Formula, Space group, Case, Theory, Remark, Classical (Franck-Condon) emission energy for radiative hole capture at charge +1 [eV]
bixbyite In2O3, Ia-3, "vacancy of O next to interstitial H, net spin 1 μB at charge +2 and 0 μB at charge +1, in a metastable form at charge +1", HISS, one charge is never the lowest (negative U); the pair isn't bound at some charges; the host also self-traps holes; such values missed their lab check, 2.29